At the r²SCAN level, Li impurity in HfC (Fm-3m) (chemical potentials bounded by the elemental phases or spontaneous vacancy formation, competing compounds not considered) (remark: not checked against measurements) shows an equilibrium activation energy of diffusion as an interstitial, from its most stable site (Hf-rich) of 1.60 eV and an equilibrium activation energy of diffusion as an interstitial, from its most stable site (C-rich) of 1.60 eV.
According to r²SCAN, dissolved Pd in MoC (P-6m2) (rich limits set by the pure elements or spontaneous vacancies, ignoring other compounds) (remark: not checked against measurements) has an equilibrium activation energy of diffusion as an interstitial, from its most stable site (Mo-rich) of 7.97 eV and an equilibrium activation energy of diffusion as an interstitial, from its most stable site (C-rich) of 8.40 eV.